5-layer stack of BN in Ab Bc Cb Bc Cb stacking, site letters run upward through the stack, cations lowercase and anions uppercase / rev-vdW-DF2 (remark: not checked against measurements; this method probably binds layers somewhat too strongly) / interlayer adhesion energy per interface 21.20 meV Å⁻²
CH3NH2* → CH3NH* + H* on the Al-terminated NiAl(100) surface / optB88-vdW//rev-vdW-DF2 (remark: not checked against measurements) / reaction energy relative to isolated adsorbed species, without coadsorbate interactions -0.98 eV